First-principles data

A (11$\bar{2}$0) slab of FeCo$_4$Ni$_3$ (No. 160) (3.7 Å thick film) was studied in PBEsol, where its surface energy γ equals 2.80 J/m².